{"compound": "CoRu", "system": "slab model of the (001) surface, ca. 12 Å thick, outermost ruthenium exchanged for aluminum", "method": "DFT-PBEsol", "DOS within ~0.2 eV of EF [states/eV per atom]": 1.340, "spin polarization near the Fermi level [%]": -15.01, "maximum site-projected spin moment [μ_B]": 1.161}
{"compound": "SnPbGe2", "space_group": "R3m", "system": "(11-20) surface, 6.7 Å film", "method": "DFT-PBE", "DOS within ~0.2 eV of EF [states/eV per atom]": 0.430}
{"compound": "tetragonal titanium diantimonide", "space_group": "I4/mcm, #140", "system": "(101) surface plane, film 8.7 angstroms in thickness", "method": "DFT (LDA)", "DOS within ~0.2 eV of EF [states/eV per atom]": 0.670}
{"compound": "rhombohedral AsBrTa", "space_group": "R3m, #160", "system": "two-dimensional (2D) nanosheet, 3 ML", "method": "DFT-PBEsol", "DOS within ~0.2 eV of EF [states/eV per atom]": 0.979}